| Crystal | Symmetry | Case | Functional | Remark | Formation energy [eV] |
|---|---|---|---|---|---|
| ScY7O12 | C2/c | neutral yttrium monovacancy (VY), site 4e at 0 0.22 0.25, Y-rich | r2SCAN | - | 13.73 |
| SmNaTe2 | R-3m | neutral sodium monovacancy (VNa), Na-rich | r²SCAN+rVV10 | - | 2.88 |
| Al2B24C | Pnn2 | neutral boron monovacancy (VB), site 4c at 0.08 0.33 0.66, B-rich | r2SCAN | Another defect let the crystal relax to a form that is 3 meV per atom lower, so the crystal may be unstable, though in a metal so small a gain may come from the sampling of k-points | -3.77 |
| chopinite Mg3(PO4)2 | P21/c | neutral Mg vacancy, site 2a at 0 0 0, Mg-rich | r2SCAN | - | 9.69 |